Computed values

Compound & Space group & Case & Theory & κL,a [W/m-K] & κph ∥ b [W/m-K] & c-axis lattice thermal conductivity [W/m-K] \\
\hline
Ca2PtO4 & Pbam & 600 K & r2SCAN & 4.1 & 5.1 & 13 \\